First-principles data

Task: estimate the transition-state theory on rev-vdW-DF2//r2SCAN+rVV10 result for WF6 adsorbed on model SiOCH: methylated a-SiO2, 2.8 Si-CH3 nm⁻², 1.4 OH nm⁻² (slab cell with a surface area of 1.45 nm²) (remark: not checked against measurements; one patch of a glass that a learned potential made; the slab may have a lower form).
Answer: decadic logarithm of the molecular desorption rate constant in s⁻¹ at 150 °C 12.4

Task: estimate the transition-state theory on rev-vdW-DF2//r2SCAN+rVV10 result for HfCl4 adsorbed on Ru(0001), with a full layer of H in fcc hollows (1.01 nm² cell) (remark: not checked against measurements; another reaction may be faster).
Answer: decadic logarithm of the molecular desorption rate constant in s⁻¹ at 150 °C 12.6

Q: What does transition-state theory on r2SCAN+rVV10 give for tetrakis(tert-butoxo)hafnium adsorbed on a full inhibitor layer of aniline (bound by aniline → C6H6N* + ½ H2; 5.4 per nm²), less one molecule per cell, on Cu (111), bare (slab cell with a surface area of 1.48 nm²) (remark: not checked against measurements; with estimated vibrations)?
A: The decadic logarithm of the molecular desorption rate constant in s⁻¹ at 150 °C is 12.2.

Task: estimate the transition-state theory on HSE06-D3(BJ)//r2SCAN+rVV10 result for SiCl4 adsorbed on H–Si(110) (every top-layer Si singly H-terminated) (slab cell with a surface area of 1.25 nm²) (remark: not checked against measurements).
Answer: decadic logarithm of the molecular desorption rate constant in s⁻¹ at 150 °C 11.9 and decadic logarithm of the molecular desorption rate constant in s⁻¹ at 250 °C 12.7

Q: What does transition-state theory on rev-vdW-DF2//r2SCAN+rVV10 give for tetrakis(dimethylamido)hafnium adsorbed on a full inhibitor layer of methanesulfonic acid (bound by MeSO3H → CH3SO3* + ½ H2; 6.1 per nm²), less one molecule per cell, on W (110), bare (slab cell with a surface area of 1.48 nm²) (remark: not checked against measurements; its electronic state is in doubt; with estimated vibrations)?
A: The decadic logarithm of the molecular desorption rate constant in s⁻¹ at 150 °C is 12.6.

Q: What does transition-state theory on optB88-vdW//r2SCAN+rVV10 give for bis(ethylcyclopentadienyl)ruthenium adsorbed on a full inhibitor layer of bis(dimethylamino)dimethylsilane (bound by SiMe2(NMe2)2 + H* → SiC4H12N* + C2H7N; 2.0 per nm²) on β-Si3N4(0001) with 6.0 OH and 6.0 NH per nm² (1.50 nm² cell) (remark: not checked against measurements; the slab has a lower form; with estimated vibrations)?
A: The decadic logarithm of the molecular desorption rate constant in s⁻¹ at 150 °C is 10.0, the decadic logarithm of the molecular desorption rate constant in s⁻¹ at 250 °C is 11.6 and the decadic logarithm of the molecular desorption rate constant in s⁻¹ at 350 °C is 12.7.